First-principles data

r²SCAN molecular dynamics run on H-saturated Si(110) (one H per surface Si) after addition of 6.4 H/nm², recoil ejection of H from the surface, individual trajectory of hydrogen recoiling perpendicularly outward from the very top of the slab, initial kinetic energy 4.058 eV, 1 H–Si bond to the surface, 0 K, 1.25 nm² cell finished: local magnetic moment in the atomic spheres of the H at 2.03 fs = 0.00 μ_B, local magnetic moment in the atomic spheres of the H at 4.65 fs = 0.00 μ_B, local magnetic moment in the atomic spheres of the H at 8.53 fs = 0.32 μ_B, local magnetic moment in the atomic spheres of the H at 13.98 fs = 0.36 μ_B